First-principles data

crystal; space group; case; theory; remark; result
La2Pd6Sn; P-3m1, no. 164; (10-11) surface plane, d_slab = 7.7 Å; r2SCAN meta-GGA; -; "mean distance to the nearest neighbour 2.729 Å; distance between the film's outermost nuclei 6.653 Å; shortest distance between two atoms 2.623 Å"
MgHg4SeTe4; Imm2, no. 44; (100) surface plane, d_slab = 4.6 Å; HSE06 hybrid DFT; -; calculated smallest direct gap 2.037 eV
MgCdZn3Te5; R3m, no. 160; (11-20) surface plane, d_slab = 8.8 Å; vdW-DF2; doubtful: it includes the strain energy of another functional's geometry; surface energy 0.3 J/m²
Mg5LaY2; I4/mmm, no. 139; neutral lanthanum on the yttrium site (LaY), 40 atoms per supercell, pure elements as reference; HSE06 hybrid DFT; doubtful: it includes the strain energy of another functional's geometry; defect formation energy 0.0 eV
HfSnS2Se2; C2, no. 5; substitutional chlorine impurity at the sulfur site (ClS) (3-fold site), 1 out of 8; DFT (PBEsol); -; density of states within about 0.4 eV of the Fermi level 0.170 states/eV per atom
Zr5Fe4Rh; P4/mmm; (110) surface, 4.5 Å film; HSE06 hybrid DFT; -; "density of states within about 0.2 eV of the Fermi level 0.488 states/eV per atom; spin polarisation near the Fermi level -12.37 %; largest spin moment on one atom 2.929 μB"
CaY3Bi4; P2/c, no. 13; (110) surface plane, d_slab = 11.2 Å; r2SCAN meta-GGA; -; work function 4.4 eV
Sr2SbBr; I4_1/amd, no. 141; -; r2SCAN+D4+SOC; -; hole mass (harmonic mean over directions) 0.443 m_e
delta′-NbN; P63/mmc; Pd substituting for Nb, 1 in 18; r2SCAN meta-GGA; -; "lattice constant a 2.984 Å; lattice constant c 5.555 Å; mean distance from the doped site to its 6 nearest neighbours 2.373 Å; change in volume per atom 0.478 %"
La2Sb; I4/mmm; (100) surface, 6.9 Å film; r2SCAN meta-GGA; -; work function 2.7 eV
VSn; I4/mmm, no. 139; (001) surface plane, d_slab = 22.3 Å; BLYP; -; density of states within about 0.2 eV of the Fermi level 0.691 states/eV per atom
TaWMo2Co12; P-6m2, no. 187; substitutional rhenium impurity at the molybdenum site (ReMo), 1 out of 6; r2SCAN meta-GGA; -; "lattice constant a 5.066 Å; lattice constant c 8.217 Å; mean distance from the doped site to its 12 nearest neighbours 2.523 Å; change in volume per atom 0.141 %"